Compound & Symmetry & System & Functional & Remark & Mean electron effective mass [electron masses] \\
\hline
PbZn7S7Se & P3m1 & - & mTASK & - & 1.21 \\
wurtz-stannite MgCu2SiS4 & - & - & DFT-LDA & - & 0.24 \\
cubic potassium cadmium trifluoride & Pm-3m & - & HSE06 hybrid DFT & - & 0.47 \\
Pb2GaO3Br & P4/nmm & pressurized to 9 GPa & r2SCAN meta-GGA & - & 0.32 \\
baddeleyite (zirconium(IV) oxide) & - & - & DFT (PBEsol) & - & 1.41 \\
Sc5InN6 & P2/m & - & TPSS & - & 0.28 \\
CaIrO3-type magnesium metagermanate & - & ε_biax = +1% in the (001) plane, all other strains zero & LAK & - & 0.30 \\
PbZnSSe & R3m & constrained to the HgZnSSe lattice & r2SCAN meta-GGA & - & 0.70 \\
CdHgZn2S3Se & Cm & - & DFT (PBEsol) & - & 0.09 \\
YSc2In2N5 & R3m & - & r2SCAN meta-GGA & - & 0.58 \\
AgHgSI & Pmma & - & DFT (PBEsol) & doubtful: it relaxed to a cell whose proportions differ from the given one's by over 8% & 0.29 \\
CsGaSe3 & Cc & +4.5% shear strain between [100] and [010] & DFT (PBEsol) & - & 0.75 \\
GaAl4PAs4 & R3m & - & SCAN & - & 0.33 \\
FeN3O3Br & P63mc & at 1 GPa & HSE06+D3 & doubtful & 5.42 \\
C7H5Br2NO2 & P-1 & at 1 GPa & PBEsol+D3 & doubtful & 5.84 \\
Cs2CAs2 & I4/mmm & - & WC & - & 0.85 \\
θ-aluminum(III) oxide & C2/m & uniaxial strain ε = +1.2% along [100] & mBJ & - & 0.43 \\
AlGaS2 & Cm & - & r2SCAN+D3(BJ) & doubtful & 0.48 \\
Ca4SbBr5 & C2/m & - & DFT (PBEsol) & - & 0.44 \\
double perovskite Ba2YSbO6 & - & +4.5% shear deformation between [110] and [001] & HSE06 hybrid DFT & - & 0.39 \\
cesium hexafluorobromate(V) (CsBrF6) & R-3m & - & TASK & doubtful & 4.45 \\
BaSr2Ti3O9 & P-3m1 & - & PBEsol+U & - & 0.61 \\
Pb2Sc2O5 & P4/mmm & constrained to the Ba2Sc2O5 lattice & r2SCAN+rVV10 & - & 0.28 \\
Pb2CdBeSe4 & P3m1 & - & r2SCAN meta-GGA & - & 0.76 \\
HfTi2SnS8 & P3m1 & pressurized to 3 GPa & SCAN+rVV10 & - & 0.95 \\
MnNiCl6 & P-31m & - & r2SCAN+rVV10 & - & 1.64 \\
K2SrCd2Te4 & C2/m & - & DFT (PBEsol) & - & 0.18 \\
C12H8AgN5Se3 & C2 & - & HSE06+D3(BJ) & doubtful & 0.79 \\
C24H28N2O4 & C2/c & - & r2SCAN+D3(BJ) & - & 1.81 \\
C5Cl3MnO5Sn & P2_1/c & +2% equibiaxial strain in (001) & r2SCAN+rVV10 & - & 1.91 \\
LaSb2O4Cl & P4/mmm & - & MGGAC & - & 0.31 \\
Mg2Cd2SSe3 & P3m1 & - & DFT-LDA & - & 0.14 \\